First-principles data

Compound, Case, Method, Remark, ¹⁷O quadrupole coupling C_Q (eQV_zz/h) [MHz]
InGaZnO4 with an amorphous structure, "O atom (bonded to 1 In, 1 Ga and 2 Zn; 2.48 Å from the defect) at interstitial H (charge -1; as H on metal; nearest metals Zn at 1.7 Å, In at 1.8 Å, Zn at 2.8 Å, In at 2.8 Å and Ga at 2.9 Å)", HSE06 on r2SCAN geometries, "such values missed their lab check; a learned potential made the glass; usually not the lowest form at this charge; the sign means little, as η is near 1", -3.23